Computed values

| formula | space group | method | remark | electron band mass [m_e] |
|---|---|---|---|---|
| Sc2CdO4 | R3m | vdW-DF-cx+U | - | 0.46 |
| Rb₂K₃NaF₆ | C2, no. 5 | DFT (PBEsol) | - | 0.54 |
| ordered Ga₀.₈Al₀.₂P | I4̄, no. 82 | DFT (LDA) | doubtful | 0.34 |
| Ga3AlAs2Sb2 | Pmm2 | SCAN+rVV10 | doubtful: the gap is so narrow that the bands may be inverted | 0.12 |
| Sr2ZrPdO6 | Fm-3m | DFT (PBEsol) | doubtful | 0.38 |
| MgHg₂ZnTe₄ | P4̄m2, no. 115 | DFT (PBEsol) | - | 0.04 |
| Ag₂ZnSiO₄ | I4̄, no. 82 | AM05 | - | 0.29 |
| Be2CdHgS4 | I-4 | DFT (PBEsol) | - | 0.24 |
| Cs₂SN₂ | R3̄m, no. 166 | BEEF-vdW | - | 1.48 |
| BaSb₂O₄ | R3̄m, no. 166 | r2SCAN+D3(BJ) | - | 1.44 |
| K₂CaSn₂S₄ | C2/m, no. 12 | DFT (r2SCAN) | - | 0.46 |
| Cs₂SCl₆ | Fm3̄m, no. 225 | vdW-DF-C09 | - | 0.53 |
| CaGeF₆ | Fm3̄m, no. 225 | TM | - | 0.67 |
| MgCd₂Zn₃O₆ | P3m1, no. 156 | mBJ | - | 0.42 |
| ordered Ba₀.₂₅Ca₀.₇₅Se | Pm3̄m, no. 221 | DFT (r2SCAN) | - | 0.42 |
| Li6AsO5I | F-43m | r2SCAN+D3(BJ)-ATM | - | 0.53 |
| TlCu₂InCl₆ | R3̄, no. 148 | SCAN | - | 0.48 |
| YInSTe | R3m | DFT (r2SCAN) | doubtful | 0.71 |
| HgIn₄Sb₄Se | R3m, no. 160 | HISS | - | 0.04 |
| TeAsBr | P3m1 | DFT (LDA) | - | 0.22 |
| AgAlSnTe4 | I-4 | BEEF-vdW | - | 0.41 |
| SrTaNO₂ | P4mm, no. 99 | DFT (r2SCAN) | - | 0.51 |
| K₂PbF₂Cl₂ | I4/mmm, no. 139 | DFT (r2SCAN) | - | 0.62 |
| Cu2Ga2SeS3 | C2 | DFT (r2SCAN) | - | 0.15 |